Computed values

With r2SCAN, we obtain for near-interfacial O_i defect in an a-La2O3/a-SiO2 stack (depth of 1.8 Å in amorphous La2O3 from interface 1, 4 La neighbor(s) in charge state +2, 4 La neighbor(s) in charge state -2) (remark: one site in one model; shallow levels aren't counted; includes a wider rearrangement of the stack; the defect moves or rebonds away from this site; its depth differs with its charge) a lowest-formation-energy charge state with the Fermi level at the valence band edge of amorphous La2O3 of 2 e and a defect charge state with the Fermi level at the conduction band edge of amorphous La2O3 of -2 e.

With HISS, we obtain for near-interfacial H_i defect in an a-La2O3/a-HfO2 stack (d = 0.7 Å from interface 1 into a-La2O3, bonding: 1 O (q = +1), 1 Hf + 2 La (q = -1)) (remark: one site in one model; shallow levels aren't counted; its depth differs with its charge) a lowest-formation-energy charge state with the Fermi level at the valence band edge of amorphous La2O3 of 1 e and a defect charge state with the Fermi level at the conduction band edge of amorphous La2O3 of -1 e.